Simulation summary

Calculations on Mg1 O3 Zn2 (space group Cc, monoclinic) with r2SCAN meta-GGA yield a bulk-to-shear modulus ratio of 3.21, a P-wave velocity V_P of 6.47 km s⁻¹, a shear wave velocity of 3.04 km s⁻¹, an average elastic wave velocity v_m of 3.42 km s⁻¹, a T_D of 447 K and a κ_ph,min of 1.3 W m⁻¹ K⁻¹. With r2SCAN meta-GGA, we obtain for Ni1 S1 (space group P42/mnm, tetragonal) a size of the S NMR quadrupolar coupling C_Q of 1.63 MHz and a highest S NQR frequency of 0.830 MHz. With r2SCAN meta-GGA, we obtain for Al1 Cu3 La4 (space group Pmm2, orthorhombic) a density of states at the Fermi level of 0.93 per eV per atom. Calculations on Sc2MgHf (space group R3m) with r2SCAN meta-GGA yield a ⟨V_Bader⟩(Sc) of 17.6 Å^3, a ⟨V_Bader⟩(Mg) of 26.7 Å^3 and a ⟨V_Bader⟩(Hf) of 33.2 Å^3. With r2SCAN meta-GGA, we obtain for Cr2 O8 Pd1 Sr1 (space group P-3, trigonal) an average Bader charge of Sr of 1.71 e, an average Bader charge of Pd of 1.33 e, an average Bader charge of Cr of 2.17 e and an average Bader charge of O of -0.92 e. With r2SCAN+rVV10, we obtain for K2RuBr2Cl4 (space group Fmmm) a calculated energy band gap of 0.32 eV. With r2SCAN+rVV10, we obtain for Al1 Ba2 Bi2 (space group Ibam, orthorhombic) an optical reflectivity R at 450 nm of 42 %, an optical reflectivity R at 550 nm of 36 %, an optical reflectivity R at 633 nm of 37 % and an optical reflectivity R at 650 nm of 37 %. Calculations on Cu3 Rh1 (space group C2/m, monoclinic) with r2SCAN meta-GGA yield a shortest Cu–Cu distance of 2.54 Å and a d_NN(Rh–Cu) of 2.58 Å. Calculations on Ac1 Bi1 O6 Sn1 (space group P-31c, trigonal) with r2SCAN meta-GGA yield a ⟨V_Bader⟩(Bi) of 12.6 Å^3, a ⟨V_Bader⟩(Ac) of 23.1 Å^3, a ⟨V_Bader⟩(Sn) of 10.0 Å^3 and a ⟨V_Bader⟩(O) of 15.9 Å^3. With r2SCAN meta-GGA, we obtain for BaAgGe (space group Imm2) an atomic volume of 26.5 Å3/atom. With r2SCAN meta-GGA, we obtain for Co1 Ga3 Y2 (space group Cm, monoclinic) a d_NN(Co–Ga) of 2.47 Å, a shortest Ga–Ga distance of 2.61 Å and a d_NN(Y–Co) of 2.94 Å. With r2SCAN+U shifted to the HSE06 gap, we obtain for Cs1 F6 Ni1 Sc1 (space group Imma, orthorhombic) an energy at which direct absorption first reaches 1 per micrometre of 6.61 eV, a calculated absorption threshold measured from the band-gap energy of 0.41 eV, an energy at which direct absorption first reaches 10 per micrometre of 7.61 eV, an α at 589 nm (direct transitions only) of 0.00 per μm and a photovoltaic efficiency limit of a 0.5 μm film from direct optical transitions of 0.0 %. With r2SCAN meta-GGA, we obtain for Ni4RhGa (space group P-1) an atomic volume of 11.6 Å3/atom. Calculations on Ca1 Ir1 Nb1 (space group P4/nmm, tetragonal) with r2SCAN meta-GGA yield a zz component of the Ca electric-field-gradient tensor in its principal axis system of -1.47 ×10²¹ V/m², an EFG asymmetry parameter η at the Ca site of 0.00, a size of the Ca NMR quadrupolar coupling C_Q of 1.45 MHz, a highest Ca NQR frequency of 0.310 MHz, a zz component of the Nb electric-field-gradient tensor in its principal axis system of 7.01 ×10²¹ V/m² and an EFG asymmetry parameter η at the Nb site of 0.00. With r2SCAN meta-GGA, we obtain for YBi2O4Te (space group P4/mmm) a wavelength of the reflectance dip of 580 nm and a dip reflectivity R_dip of 12 %. Calculations on In3 Mg1 Y2 (space group Fmmm, orthorhombic) with r2SCAN meta-GGA yield an average Bader charge of Y of 1.37 e, an average Bader charge of Mg of 1.35 e and an average Bader charge of In of -1.36 e.